Calculations on substitutional As on the Ga site near the As-terminated GaAs(001) surface covered with Al₂O₃ (2.5 Å into GaAs from interface 2, lower As-terminated (001) GaAs against Al₂O₃, site bonded to 4 As) with HSE06 (remark: one site in one model; a metastable level; this method missed its lab check; includes rebonding) yield a vertical CTL from q = +1 to q = 0 with respect to the GaAs VBM of 0.67 eV, an E_rel (q: +1 → 0, after the vertical transition) of 0.55 eV and a mass-weighted displacement ΔQ between charge states +1 and 0 of 11.4 amu^½ Å. Calculations on an O vacancy near the interface of HfO2 on GaAs(110) (0.0 Å into the GaAs from interface 1, the upper (110) face of GaAs against HfO2, at a site bonded to 1 Ga + 1 Hf) with HSE06 (remark: one site in one model; a metastable level; this method missed its lab check) yield a vertical CTL from q = +2 to q = +1 with respect to the GaAs VBM of 0.79 eV, an E_rel (q: +2 → +1, after the vertical transition) of 0.75 eV and a mass-weighted displacement ΔQ between charge states +2 and +1 of 7.4 amu^½ Å.